{"formula": "tetragonal Al-Hf compound Al3Hf", "sg": "I4/mmm", "case": "free-standing [100] nanowire (d = 0.47 nm), D0₂₂ structure, 4 atoms per repeat, Al3Hf", "xc": "DFT-r2SCAN", "remark": "this method missed its lab check on elements' work functions; magnetic here, unlike the bulk, perhaps spuriously", "WF [eV]": 3.86}
{"formula": "Mo(211) + 6.2 N/nm² (adsorbed on the bare surface)", "case": "0.97 nm^2 surface supercell", "xc": "rev-vdW-DF2//r2SCAN+rVV10", "remark": "r2SCAN+rVV10 missed its lab check on level shifts; r2SCAN+rVV10's magnetism here may be an artefact", "φ [eV]": 4.79, "shift in work function (ΔΦ) caused by the surface modification [eV]": 0.43}
{"formula": "Pt2Si", "sg": "I4/mmm", "case": "free-standing 0.45 nm diameter [001] nanowire, 6 atoms per repeat, as Pt4Si2", "xc": "PBEsol on rescaled r2SCAN geometries", "remark": "this method missed its lab check on elements' work functions; partly reconstructed from the ideal cut; counted from a Fermi level inside its gap", "WF [eV]": 4.68}
{"formula": "O-covered ZrN(100) at a coverage of 7.2 O atoms/nm², starting from the clean surface", "case": "0.84 nm^2 surface supercell", "xc": "r2SCAN+rVV10", "remark": "a rebuilt layer, which a real surface needn't reach; the slab may be too thin", "φ [eV]": 4.00, "shift in work function (ΔΦ) caused by the surface modification [eV]": 1.72}
{"formula": "an adlayer of Cp on Rh(100)", "case": "1.16 nm² cell", "xc": "rev-vdW-DF2", "remark": "a forced packing, past saturation", "work function Φ at 4.3 nm⁻² [eV]": 4.10, "adsorbate Bader charge, averaged over the adlayer, at 4.3 adsorbates/nm² [e]": -0.27}
{"formula": "cubic Mo-Al compound Mo3Al", "sg": "Pm-3n", "case": "free-standing [100] nanowire (d = 0.97 nm), wire stoichiometry Al6Mo18, 24 atoms in the 1D unit cell", "xc": "PBEsol on rescaled r2SCAN geometries", "remark": "this method missed its lab check on elements' work functions", "WF [eV]": 4.23}
{"formula": "CoSi2(111) with Si–Co–Si trilayer termination and 0.9 Cl atoms nm⁻² adsorbed on the initially clean surface", "case": "1.10 nm^2 surface supercell", "xc": "r2SCAN+rVV10", "φ [eV]": 5.22, "shift in work function (ΔΦ) caused by the surface modification [eV]": -0.11}
{"formula": "cubic gold", "sg": "Fm-3m", "case": "free-standing (111) slab, 1.19 nm thick,, 5-atomic-layer slab, ordered F adsorption on the top side at a coverage of 6.8 × 10¹⁴ atoms/cm²", "xc": "PBEsol on rescaled r2SCAN geometries", "remark": "this method missed its lab check on elements' work functions", "WF (avg. of top and bottom faces) [eV]": 6.18}
{"formula": "Ni2Al3", "sg": "P-3m1", "case": "free-standing 0.42 nm thick (10-10) film, 4 atomic layers, both faces Al-terminated", "xc": "RPBE on rescaled r2SCAN geometries", "remark": "this method missed its lab check on elements' work functions", "WF [eV]": 4.09}
{"formula": "tetragonal tungsten silicide", "sg": "I4/mmm", "case": "free-standing (110) slab, 1.14 nm thick,, 5-atomic-layer slab, ordered F adsorption on the top side at a coverage of 5.6 × 10¹⁴ atoms/cm²", "xc": "PBEsol on rescaled r2SCAN geometries", "remark": "this method missed its lab check on elements' work functions", "WF (avg. of top and bottom faces) [eV]": 5.20}
{"formula": "IrSi", "sg": "Pnma", "case": "free-standing 1.88 nm thick (001) film, 24 atomic layers, both faces Si-terminated and cut 0.89 Å above the next Ir layer", "xc": "DFT-r2SCAN", "remark": "this method missed its lab check on elements' work functions", "WF [eV]": 4.86}
{"formula": "trigonal tantalum heminitride", "sg": "P-3m1", "case": "free-standing [10-10] nanowire (d = 0.62 nm), wire stoichiometry Ta8N4, 12 atoms in the 1D unit cell", "xc": "PBEsol on rescaled r2SCAN geometries", "remark": "this method missed its lab check on elements' work functions", "WF [eV]": 3.83}
{"formula": "cubic purple gold", "sg": "Fm-3m", "case": "free-standing (100) slab, 0.5 nm thick,, atomic layers: 3, termination: Al on both faces", "xc": "PBEsol on rescaled r2SCAN geometries", "remark": "this method missed its lab check on elements' work functions", "WF [eV]": 4.28}
{"formula": "cubic cobalt metal", "sg": "Fm-3m", "case": "free-standing (100) slab, 2.94 nm thick,, 17-layer slab", "xc": "r2SCAN on rescaled PBEsol geometries", "remark": "this method missed its lab check on elements' work functions", "WF [eV]": 4.35}
{"formula": "W(110) + 3.5 Br/nm² (adsorbed on the bare surface)", "case": "0.85 nm^2 surface supercell", "xc": "r2SCAN+rVV10", "remark": "this method missed its lab check on level shifts", "φ [eV]": 4.32, "shift in work function (ΔΦ) caused by the surface modification [eV]": -0.61}
{"formula": "initially bare Ag(111), after adsorbing 3.5 O per nm²", "case": "0.86 nm² cell", "xc": "RPBE//r2SCAN+rVV10", "remark": "r2SCAN+rVV10 missed its lab check on level shifts", "φ [eV]": 5.38, "shift in work function (ΔΦ) caused by the surface modification [eV]": 1.12}
{"formula": "hexagonal rhenium", "sg": "P6_3/mmc", "case": "free-standing [10-10] nanowire (d = 1.05 nm), 28 atoms per unit cell", "xc": "DFT-r2SCAN", "remark": "this method missed its lab check on elements' work functions; magnetic here, unlike the bulk, perhaps spuriously", "WF [eV]": 4.50}
{"formula": "cubic nickel", "sg": "Fm-3m", "case": "free-standing [100] nanowire (d = 0.48 nm), 6 atoms per unit cell", "xc": "DFT-PBEsol", "remark": "this method missed its lab check on elements' work functions", "WF [eV]": 4.45}
{"formula": "orthorhombic zirconium disilicide", "sg": "Cmcm", "case": "free-standing [001] nanowire (d = 0.42 nm), wire stoichiometry ZrSi2, 3 atoms in the 1D unit cell", "xc": "RPBE on rescaled r2SCAN geometries", "remark": "this method missed its lab check on elements' work functions", "WF [eV]": 3.85}